| compound | space group | system | method | remark | result |
|---|---|---|---|---|---|
| Ba3In2O4S2 | I4/mmm | neutral S vacancy, 33-atom cell | N12 | - | total spin moment per cell 0.083 Bohr magnetons; maximum site-projected spin moment 0.016 Bohr magnetons |
| Cs4HClBr2 | #10 | S replacing Br (S_Br) (site 2 of 2), substituted fraction x = 1/8 | r²SCAN+D4 | - | total spin moment per cell 1 Bohr magnetons; maximum site-projected spin moment 0.823 Bohr magnetons |
| Rb5RhSeO2 | #123 | neutral Rb vacancy (V_Rb) (13-fold site), supercell of 36 atoms | GGA-PBEsol | - | total spin moment per cell 7 Bohr magnetons; maximum site-projected spin moment 0.885 Bohr magnetons |
| VW4O12 | #139 | neutral O vacancy (Vac_O) (2-fold site), supercell of 34 atoms | HISS | - | total spin moment per cell 3.51 Bohr magnetons; maximum site-projected spin moment 1.827 Bohr magnetons |
| SrCaAuN | #11 | Pb replacing Ca (Pb_Ca), substituted fraction x = 1/8 | BEEF-vdW | doubtful: the moment doesn't fit the electron count, so bands are partly filled on this k-mesh | total spin moment per cell 0.887 Bohr magnetons; maximum site-projected spin moment 0.213 Bohr magnetons |
| Mg4CdTe5 | Cm | neutral Mg vacancy (site 3 of 4), 30-atom cell | SOGGA | doubtful: the moment doesn't fit the electron count, so bands are partly filled on this k-mesh | total spin moment per cell 1.438 Bohr magnetons; maximum site-projected spin moment 0.152 Bohr magnetons |
| InNbO4 | P2/c | Ir substituting for Nb, 1 in 4 | BLYP | - | total spin moment per cell 2 Bohr magnetons; maximum site-projected spin moment 1.005 Bohr magnetons |
| Zn4In4PO9 | #160 | intermediate defect pair | mBEEF | - | total spin moment per cell 2 Bohr magnetons; maximum site-projected spin moment 0.346 Bohr magnetons |
| InGa2N3 | Pmn21 | Pb substituting for In, 1 in 4 | RS-DDH | doubtful | total spin moment per cell 0.500 Bohr magnetons; maximum site-projected spin moment 0.097 Bohr magnetons |
| KNaGdTaO5 | #129 | Se replacing O (Se_O) (6-fold site), substituted fraction x = 1/20 | r²SCAN | - | total spin moment per cell 28 Bohr magnetons; maximum site-projected spin moment 6.746 Bohr magnetons |
| BaHOBr | #62 | Te replacing Br (Te_Br), substituted fraction x = 1/8 | GGA-PBEsol | - | total spin moment per cell 1 Bohr magnetons; maximum site-projected spin moment 0.499 Bohr magnetons |
| Mg3V2O8 | #64 | Pt replacing vanadium (Pt_V), substituted fraction x = 1/4 | r²SCAN | - | total spin moment per cell 1 Bohr magnetons; maximum site-projected spin moment 0.372 Bohr magnetons |
| LaNiO3 | #167 | Ru replacing Ni (Ru_Ni), doped with 12.5% ruthenium | HSEsol | - | total spin moment per cell 12 Bohr magnetons; maximum site-projected spin moment 1.800 Bohr magnetons |
| CdZn2S2Te | #44 | Cu replacing Zn (Cu_Zn), doped with 25% copper | r²SCAN | doubtful | total spin moment per cell 0.166 Bohr magnetons; maximum site-projected spin moment 0.037 Bohr magnetons |
| Ag4SSe | #99 | Pb replacing Ag (Pb_Ag), substituted fraction x = 1/16 | BLYP | doubtful: the moment doesn't fit the electron count, so bands are partly filled on this k-mesh | total spin moment per cell 0.778 Bohr magnetons; maximum site-projected spin moment 0.244 Bohr magnetons |
| Tl2ReBr6 | #12 | Te replacing Br (Te_Br) (site 1 of 2), substituted fraction x = 1/24 | r²SCAN | not the ground state | total spin moment per cell 11 Bohr magnetons; maximum site-projected spin moment 2.127 Bohr magnetons |
| Cd5SSeTe3 | #8 | neutral Cd vacancy (V_Cd) (next to 1 Se and 3 Te), supercell of 30 atoms | optB88-vdW | - | total spin moment per cell 0.019 Bohr magnetons; maximum site-projected spin moment 0.005 Bohr magnetons |
| Al4PAs3 | #6 | neutral P vacancy (V_P), supercell of 32 atoms | GGA-PBEsol | doubtful: the moment doesn't fit the electron count, so bands are partly filled on this k-mesh | total spin moment per cell 0.848 Bohr magnetons; maximum site-projected spin moment 0.057 Bohr magnetons |
| TiMoSTe3 | #156 | Ta replacing Ti (Ta_Ti), substituted fraction x = 1/4 | rVV10 | - | total spin moment per cell 0.975 Bohr magnetons; maximum site-projected spin moment 0.179 Bohr magnetons |
| LaCO | C2/m | Ti substituting for La, 1 in 8 | r²SCAN | - | total spin moment per cell 1 Bohr magnetons; maximum site-projected spin moment 0.062 Bohr magnetons |
| wurtzite-stannite MgCu2SiS4 | - | Na replacing Mg (Na_Mg), substituted fraction x = 1/4 | GGA-PBEsol | doubtful | total spin moment per cell 0.195 Bohr magnetons; maximum site-projected spin moment 0.014 Bohr magnetons |
| BeP2 | #15 | Pb replacing P (Pb_P) (site 1 of 5), substituted fraction x = 1/16 | HSE06 | doubtful | total spin moment per cell 0.000 Bohr magnetons; maximum site-projected spin moment 0.000 Bohr magnetons |
| Ga4BAs4Sb | R3m | neutral As vacancy (site 1 of 4), 40-atom cell | vdW-DF2 | doubtful: the moment doesn't fit the electron count, so bands are partly filled on this k-mesh | total spin moment per cell 0.543 Bohr magnetons; maximum site-projected spin moment 0.043 Bohr magnetons |
| CdAt3 | C2 | neutral At vacancy (site 3 of 4), 32-atom cell | LDA | - | total spin moment per cell 0.998 Bohr magnetons; maximum site-projected spin moment 0.252 Bohr magnetons |
| PNO | #24 | Si replacing P (Si_P), substituted fraction x = 1/12 | GGA-PBEsol | - | total spin moment per cell 1 Bohr magnetons; maximum site-projected spin moment 0.214 Bohr magnetons |
| Mg2TiSiN4 | #31 | O replacing N (O_N) (site 1 of 3), substituted fraction x = 1/16 | r²SCAN+SOC | - | total spin moment per cell 0.970 Bohr magnetons; maximum site-projected spin moment 0.773 Bohr magnetons; largest absolute orbital contribution to an atom's magnetic moment 0.018 Bohr magnetons |
| MgInAlSe4 | #82 | Ge replacing Al (Ge_Al), substituted fraction x = 1/8 | r²SCAN | - | total spin moment per cell 1 Bohr magnetons; maximum site-projected spin moment 0.169 Bohr magnetons |
| ramsdellite TiO2 | #62 | Ge replacing O (Ge_O) (site 2 of 2), substituted fraction x = 1/16 | r²SCAN | - | total spin moment per cell 2 Bohr magnetons; maximum site-projected spin moment 0.334 Bohr magnetons |
| AcOH | #216 | N replacing O (N_O), substituted fraction x = 1/8 | r²SCAN | - | total spin moment per cell 0.999 Bohr magnetons; maximum site-projected spin moment 0.536 Bohr magnetons |
| NaNpCO5 | #31 | neutral O interstitial (O_i), supercell of 32 atoms | HLE16 | doubtful | total spin moment per cell 5.999 Bohr magnetons; maximum site-projected spin moment 2.303 Bohr magnetons |
| K4CdBi2 | R-3m | neutral Bi vacancy, 28-atom cell | LDA | doubtful | total spin moment per cell 0.000 Bohr magnetons; maximum site-projected spin moment 0.000 Bohr magnetons |
| CaAl2O4 | P21/m | Br substituting for O (site 3 of 4), 1 in 16 | GGA-PBEsol | - | total spin moment per cell 1 Bohr magnetons; maximum site-projected spin moment 0.123 Bohr magnetons |